Au (Fm-3m), Al_Au at the (111) intrinsic stacking fault
functional: RPBE on rescaled r²SCAN geometries (VASP)
remark: not checked against measurements
ΔE_seg (site adjacent to the fault plane, nearest position, negative = segregation favored): -0.024 eV

5L-MoS2 in the AbA/CaC/AcA/CaC/AbA stacking configuration, sites lettered from the bottom, anions in capitals
functional: LDA
remark: not checked against measurements
atom-averaged electrostatic potential of layer 2 minus that of layer 1 (counting from the bottom): 93.6 mV
atom-averaged electrostatic potential of layer 3 minus that of layer 2 (counting from the bottom): -0.6 mV
atom-averaged electrostatic potential of layer 4 minus that of layer 3 (counting from the bottom): 0.6 mV
atom-averaged electrostatic potential of layer 5 minus that of layer 4 (counting from the bottom): -93.6 mV